First-principles data

TiSnS₄ (space group No. 10) | r2SCAN+rVV10 | reflectance (450 nm) 27 % | reflectance (550 nm) 36 % | reflectance (633 nm) 35 % | reflectance (650 nm) 34 %
CaRhPtGa₂ (space group No. 119) | r2SCAN | width of hyperbolic range 0.00 eV | mean interband ε2 from 800 to 2500 nm 27